First-principles data

Task: estimate the r2SCAN result for Zr9Te8 [Imm2].
Answer: modulus of elasticity in shear 56 GPa and modulus of elasticity in tension 142 GPa

Q: What does r2SCAN give for Ta6C2N [Pbcn]?
A: The modulus of elasticity in shear is 158 GPa and the modulus of elasticity in tension is 401 GPa.

Task: estimate the r2SCAN result for tungsten trioxide [P4/nmm].
Answer: modulus of elasticity in shear 97 GPa and modulus of elasticity in tension 244 GPa

Task: estimate the r2SCAN result for MgHf2Os [Fm-3m].
Answer: modulus of elasticity in shear 68 GPa and modulus of elasticity in tension 177 GPa

Task: estimate the r2SCAN+rVV10 result for K4InBr4Cl [I4/m].
Answer: modulus of elasticity in shear 8 GPa and modulus of elasticity in tension 22 GPa

Task: estimate the r2SCAN result for pyrochlore Y2Ge2O7 [Fd-3m].
Answer: modulus of elasticity in shear 124 GPa and modulus of elasticity in tension 312 GPa

Task: estimate the r2SCAN+U result for CaCu2O4 [I41/a].
Answer: modulus of elasticity in shear 59 GPa and modulus of elasticity in tension 153 GPa

Task: estimate the r2SCAN result for TiNiAl [Cmcm].
Answer: modulus of elasticity in shear 87 GPa and modulus of elasticity in tension 218 GPa

Task: estimate the r2SCAN result for Mg3S4 [P-3m1].
Answer: modulus of elasticity in shear 33 GPa and modulus of elasticity in tension 86 GPa

Task: estimate the r2SCAN result for HfTa3Ni3Al5 [Cm].
Answer: modulus of elasticity in shear 116 GPa and modulus of elasticity in tension 287 GPa

Task: estimate the r2SCAN result for Sc6Al2O [Fm-3m].
Answer: modulus of elasticity in shear 44 GPa and modulus of elasticity in tension 112 GPa

Task: estimate the r2SCAN result for Zn5Mn4O9 [Cmc21].
Answer: modulus of elasticity in shear 31 GPa and modulus of elasticity in tension 87 GPa